Compound, System, Method, Remark, Result
amorphous InGaZnO4 of low density (5.53 g/cm³), "O atom (bonded to 1 In, 1 Ga and 2 Zn at 1.86 to 2.20 Å), defect-free, quenched sample 2", LAK on r²SCAN geometries, such values missed their lab check; a learned potential made the glass, quadrupole coupling C_Q of ¹⁷O 3.60 MHz
OH-terminated amorphous SiO2 (4.1 OH nm⁻²), "reaction O-H* + SiMe(NMe2)3 → O-SiMe(NMe2)2* + HNMe2 (SiMe(NMe2)3 = tris(dimethylamino)(methyl)silane), 1.45 nm² cell", r²SCAN+rVV10, one patch of a glass that a learned potential made; the slab has a lower form, length of the new Si-O bond in the product 1.70 Å